DFT results

methylated amorphous SiO2 (a model of SiOCH), with 2.8 Si-CH3 and 1.4 OH per nm², reaction O-H* + HfCp(OMe)3 → O-Hf(OMe)3* + CpH (HfCp(OMe)3 = (cyclopentadienyl)trimethoxohafnium), 1.45 nm² cell / r2SCAN+rVV10 (remark: one patch of a glass that a learned potential made; the slab may have a lower form) / Hf-O distance of the bond formed in the reaction, in the product geometry 1.97 angstrom
bare amorphous InGaZnO4, C atom (bonded to 3 H and Si; one of 3 alike) of intact adsorbed SiHMe3, coverage 0.86 per nm² / r2SCAN ΔSCF on r2SCAN+rVV10 geometries (remark: its lab check passed, but had no case like this; one small patch, and a learned potential made the glass; at best metastable, as a reacted form is lower) / C 1s XPS peak position on a binding-energy scale zeroed at the adsorbate-free surface's vacuum level and calibrated with one measured line 290.07 eV
substrate-free Hf0.5Zr0.5O2 film with a thickness of 2 cation layers, cut parallel to the (001) plane of the polar Pca21 crystal, polar axis c, Hf and Zr in alternate planes, bare, faces named by its polarization as cut / r2SCAN+rVV10 (remark: not checked against measurements; the film left that phase as it relaxed, and what it became depends on the search) / mean d(M–O_2c) at the P⁻ surface 2.01 angstrom / avg. O Bader charge (bound to 2 cations, negative polar face) -1.28 e / mean d(M–O_3c) at the P⁻ surface 2.08 angstrom / avg. O Bader charge (bound to 3 cations, negative polar face) -1.31 e
Si(NHSiH3)2F-NHSiH3 + NH4⁺/HF2⁻ reaction in water (Si–N cleavage, silicon nitride cluster model), 3 further explicit waters, etchant at 1 mol/L, its parts already together, associative path / ωB97M-V/SMD//B3LYP-D4 (remark: this method missed its lab check; ωB97M-V's Si-N barriers are far below those from measured etch rates) / Gibbs free energy of activation ΔG‡ at 25 °C for the greatest climb from the reactants or any previously reached minimum 49.1 kJ mol⁻¹ / log10 of the per-bond transition state theory rate in s⁻¹ at 25 °C with 1 M preformed etchant complex 4.2
BCl3 adsorbed on fluorinated monoclinic HfO2(001), with 7.6 bridging F per nm², coverage 0.95 per nm², intact / ωB97M-V//r2SCAN+rVV10 (remark: not checked against measurements; partly dissociated, with a bond stretched by over 18%; one of several forms of this termination; the surface is metastable, as it has a lower form) / E_ads (negative for stable adsorption) -1.57 eV
CH2OH adsorbed on the Ir (211) facet / rev-vdW-DF2 (remark: some starts fell apart, so it may be short-lived) / d_min(C–Ir), adsorbate C to surface Ir 2.06 angstrom / d_min(O–Ir), adsorbate O to surface Ir 2.22 angstrom / d_C–H of the adsorbed species 1.10 angstrom / d_C–O of the adsorbed species 1.47 angstrom / d_O–H of the adsorbed species 0.99 angstrom
Al(N(CH3)2)2F adsorbed on Al-terminated RuAl(100) / detailed balance with unit sticking on r2SCAN+rVV10//rev-vdW-DF2 (remark: the same calculation in rev-vdW-DF2 missed its lab check on binding energies) / log10 of the thermal desorption rate constant k_des in s⁻¹ at 200 °C -18.4 / log10 of the thermal desorption rate constant k_des in s⁻¹ at 300 °C -11.7 / log10 of the thermal desorption rate constant k_des in s⁻¹ at 400 °C -7.0
Ru(chd) adsorbed on Ru(0001) precovered with 1.9 C6H6 per nm², 1.59 nm² cell, chd: 1,3-cyclohexadiene / r2SCAN+rVV10//rev-vdW-DF2 (remark: the same calculation in rev-vdW-DF2 missed its lab check on clean surfaces; the clean surface's cell may differ in width) / coverage-induced change in adsorption energy from the clean surface (positive if weaker) 0.47 eV
α-GaN, Na incorporated on the Ga sublattice, net spin 3 μB at charge +1 and 2 μB at charge 0 / r2SCAN (remark: the spin is unsure; such energies were too low in their lab check) / vertical emission energy for radiative electron capture at charge state +1 1.99 eV / vertical photoionisation energy for hole release from charge state +1 0.37 eV
AsGaIn≡As• centre near the interface of Al2O3 on As-terminated In0.5Ga0.5As(001), 1.4 Å into the In0.5Ga0.5As from interface 2, the lower As-terminated (001) face of In0.5Ga0.5As against Al2O3, total charge 0, reaction: As-H → bare As + H in a nearby bond / r2SCAN + harmonic transition-state theory (remark: one path at one site in one model; the bonds that change differ from those named; the reactants have a lower arrangement; only H's modes are counted; no tunnelling; not checked against measurements) / hydrogen/deuterium rate ratio of the forward reaction at 125 °C 2.2 / hydrogen/deuterium rate ratio of the forward reaction at 400 °C 1.7
a free-standing (-101) film of 8 cation layers cut from monoclinic (P21/c) ZrO2, with 2 H2O taken up on each face per 35 Å² cell / r2SCAN+rVV10 (remark: this method missed its lab check) / γ_surf (mean of both faces, relative to the crystal and free H2O at 0 K) 0.2 J m-2 / binding energy per adsorbed H2O relative to the pristine film (negative for favorable binding) -1.582 eV
non-crystalline In–Ga–Zn oxide with [In]:[Ga]:[Zn] = 2:1:3, H atom (neighbours Zn at 1.70 Å (which has 4 O), In at 2.02 Å (5 O); nearest O at 2.28 and 2.49 Å) with the most spin in its sphere at interstitial H (charge 0; as H on metal; nearest metals Zn at 1.7 Å, In at 2.0 Å, Zn at 2.8 Å, Zn at 2.9 Å and Zn at 3.0 Å) / r2SCAN (remark: a learned potential made the glass; the structure isn't a minimum in HSE06; this form is never the stable one in HSE06) / ¹H isotropic hyperfine coupling constant 688 MHz / ¹H hyperfine coupling tensor principal component (smallest in magnitude) 686 MHz / intermediate-magnitude principal value of the ¹H hyperfine tensor 687 MHz / largest-magnitude principal value of the ¹H hyperfine tensor 692 MHz
the gas-phase ion-pair formation e⁻ + Sc(SiH3)Cl2 → ScCl2⁺ + SiH3⁻ + e⁻ / PBE0-D3(BJ)//ωB97X-D3(BJ) (remark: not checked against measurements) / thermochemical onset at 0 K 8.13 eV
polar orthorhombic (Pca21) ZrO2 with La on 3.12% of the cation sites, Al on 3.12% of the cation sites and compensating vacancies on 1.56% of the O sites, stress-free, one quasi-random Zr30LaAlO63 cell, uniform polarization reversal through the tetragonal structure / r2SCAN+rVV10 / mean anion displacement between the two polarization states, relative to the cations 0.516 angstrom / effective charge per anion over the polarization reversal path -1.98 e
cubic NiAl intermetallic [Pm-3m, no. 221], step edge parallel to [1-10] between (110) terraces, unreconstructed, one layer high, from the vicinal (4 4 -1) surface with terraces 11.4 Å wide, lowest-energy edge termination in PBEsol at midway chemical potentials, whose least coordinated atom is Al with 7 neighbours, with 0.5 more Al atoms per period than the crystal and its terraces would have / RPBE on rescaled PBEsol geometries (remark: such dipoles came out smaller than the few measured ones) / step-induced dipole moment μ per edge repeat (μ > 0 lowers the work function) 0.186 D
[Y(H2O)8]³⁺(aq) + C4H4O6²⁻(aq) ⇌ [Y(C4H4O6)(H2O)5]⁺(aq) + 3 H2O, ligand, in any protonation state: L-tartrate / r2SCAN-D4/SMD//B3LYP-D4 with 12 explicit outer waters (remark: the same calculation in ωB97M-V/SMD missed its lab check; the method's mean absolute error on like measurements is 1.9 log units) / log K for binding at 25 °C 9.6